Calculated properties

compound	space group	method	result
Hf3SiN	Cmcm	r2SCAN meta-GGA	mean Bader basin volume V_Bader of Hf 14.8 Å³; mean Bader basin volume V_Bader of Si 22.7 Å³; mean Bader basin volume V_Bader of N 11.9 Å³
Ca3Hg2	P4/mbm	r2SCAN meta-GGA	mean Bader basin volume V_Bader of Ca 18.4 Å³; mean Bader basin volume V_Bader of Hg 47.7 Å³
Y4CoCu3	Pmm2	r2SCAN meta-GGA	mean Bader basin volume V_Bader of Y 17.7 Å³; mean Bader basin volume V_Bader of Co 25.2 Å³; mean Bader basin volume V_Bader of Cu 24.6 Å³
VP2O7	Fdd2	r2SCAN+U	mean Bader basin volume V_Bader of V 7.7 Å³; mean Bader basin volume V_Bader of P 2.8 Å³; mean Bader basin volume V_Bader of O 16.4 Å³
Ca2Ni17	R-3m	r2SCAN meta-GGA	mean Bader basin volume V_Bader of Ca 12.1 Å³; mean Bader basin volume V_Bader of Ni 12.4 Å³
Y2TiNbGe2	P-4m2	r2SCAN meta-GGA	mean Bader basin volume V_Bader of Y 17.2 Å³; mean Bader basin volume V_Bader of Ti 12.7 Å³; mean Bader basin volume V_Bader of Nb 20.5 Å³; mean Bader basin volume V_Bader of Ge 29.4 Å³
Sc2HfCo5B2	P4/mbm	r2SCAN meta-GGA	mean Bader basin volume V_Bader of Sc 9.8 Å³; mean Bader basin volume V_Bader of Hf 13.5 Å³; mean Bader basin volume V_Bader of Co 13.8 Å³; mean Bader basin volume V_Bader of B 8.8 Å³
Mn2In2O7	Fd-3m	r2SCAN+U	mean Bader basin volume V_Bader of Mn 6.7 Å³; mean Bader basin volume V_Bader of In 11.4 Å³; mean Bader basin volume V_Bader of O 11.3 Å³
La3Ir2Pd2Ge4	Immm	r2SCAN meta-GGA	mean Bader basin volume V_Bader of La 21.5 Å³; mean Bader basin volume V_Bader of Ir 20.9 Å³; mean Bader basin volume V_Bader of Pd 23.4 Å³; mean Bader basin volume V_Bader of Ge 19.1 Å³
La3IrPt2Sn3	P-62m	r2SCAN meta-GGA	mean Bader basin volume V_Bader of La 21.2 Å³; mean Bader basin volume V_Bader of Ir 24.5 Å³; mean Bader basin volume V_Bader of Pt 27.6 Å³; mean Bader basin volume V_Bader of Sn 23.1 Å³
Mn6BP	C2	r2SCAN meta-GGA	mean Bader basin volume V_Bader of Mn 11.2 Å³; mean Bader basin volume V_Bader of B 10.7 Å³; mean Bader basin volume V_Bader of P 15.1 Å³
Rh4PtZn5	P4/mmm	r2SCAN meta-GGA	mean Bader basin volume V_Bader of Rh 16.1 Å³; mean Bader basin volume V_Bader of Pt 18.2 Å³; mean Bader basin volume V_Bader of Zn 10.3 Å³